{"compound": "Co12InN3Zn3", "space_group": "R3m, No. 160", "method": "r2SCAN", "crystallographic density Dx [g/cm^3]": 8.56, "energy relative to the most stable decomposition products [meV/atom]": 72, "atomisation energy per atom [eV/atom]": 4.07, "electronic density of states at the Fermi level N(EF) [per eV per atom]": 0.46}